Computed values

gaseous Pt(CH3C(O)O)F5 / ωB97X-D3(BJ) / magnitude of the dipole moment 8.09 D
gaseous Cr(tBu-amd)2(C5H7N2) (C5H7N2 has SMILES Cc1cc(C)[n-]n1), from the crystalline phase in P21/c with Z$_{prim}$ = 4 / rev-vdW-DF2 / dipole moment magnitude 0.68 D / mean bond length ⟨d(Cr–N)⟩ 2.038 Å
gaseous ZnC12H37N5Si3, the monomer of Zn2(C6H19N4Si)2(hmds)2 (C6H19N4Si has SMILES CN(C)[Si]([NH-])(N(C)C)N(C)C), from the crystalline phase in P21/c with Z$_{prim}$ = 2 / rev-vdW-DF2 / dipole moment magnitude 1.31 D
gaseous Ta(CH3O)2(CH3)3 / ωB97X-D3(BJ) / magnitude of the dipole moment 0.81 D
gaseous SiClF(CH3)2 / ωB97X-D3(BJ) / magnitude of the dipole moment 2.49 D
gaseous Mo(EtCp)2(SiH3)2 / ωB97X-D3(BJ) / magnitude of the dipole moment 5.63 D
gaseous BBr2SiHCl2 / ωB97X-D3(BJ) / magnitude of the dipole moment 1.15 D
gaseous Mo(HCOO)(OH)Cl4 / ωB97X-D3(BJ) (remark: a species has a lower, rearranged form) / magnitude of the dipole moment 3.03 D
gaseous Ru(CH3CH2O)(C2H5)(CO)2 / ωB97X-D3(BJ) / magnitude of the dipole moment 1.35 D
gaseous Sn(C16H36N3O)2 (C16H36N3O has SMILES CC(C)(C)NCC([O-])(CNC(C)(C)C)CNC(C)(C)C), from the crystalline phase in P21/c with Z$_{prim}$ = 4 / rev-vdW-DF2 / dipole moment magnitude 0.83 D / mean bond length ⟨d(Sn–O)⟩ 2.111 Å / mean bond length ⟨d(Sn–N)⟩ 2.504 Å
gaseous Mo(CO)4(py), name: tetracarbonyl(pyridine)molybdenum / ωB97M-V without VV10//ωB97X-D3(BJ) / permanent electric dipole moment 9.42 D
gaseous Hf(NH2)3Cl / ωB97X-D3(BJ) / magnitude of the dipole moment 2.83 D
gaseous HfH(MeCp)2(CH3) / ωB97X-D3(BJ) / magnitude of the dipole moment 2.00 D
gaseous WO2(CH3S)Cl / ωB97X-D3(BJ) / magnitude of the dipole moment 3.62 D
gaseous Hf(C9H16NO2)2(NEt2)2 (C9H16NO2 has SMILES COCCCN=C(C)C=C(C)[O-]), from the crystal with space group C2/c, 2 formula units per primitive cell, hypothetical packing copied from the Zr analogue / rev-vdW-DF2 / dipole moment magnitude 3.54 D / mean bond length ⟨d(Hf–O)⟩ 2.069 Å / mean bond length ⟨d(Hf–N)⟩ 2.215 Å
gaseous Hf(SiF2I)I3 / ωB97X-D3(BJ) / magnitude of the dipole moment 0.57 D
gaseous PtCl4(CO) / ωB97X-D3(BJ) / magnitude of the dipole moment 3.77 D
gaseous Sn(CH3)2(OH)2 / ωB97X-D3(BJ) / magnitude of the dipole moment 1.39 D